At the rev-vdW-DF2 level, γ-SeO₂ (-3% biaxial strain parallel to (001), zero out-of-plane strain) (remark: doubtful) shows a m_e* of 1.84 m0.

At the r²SCAN-L level, HfZrLiCuSn₄ [Pmm2] (remark: doubtful: it includes the strain energy of another functional's geometry) shows an E_form of -0.27 eV atom⁻¹.